Calculated properties

Calculations on Ta7W (Cmmm) (+2% uniaxial strain along [100], other dimensions held) with DFT (r2SCAN) yield a density of states within about 0.2 eV of the Fermi level of 1.191 states/eV per atom, an energy relative to the unstrained cell of 6.149 meV/atom and a uniaxial stress, positive in tension of 5.280 GPa.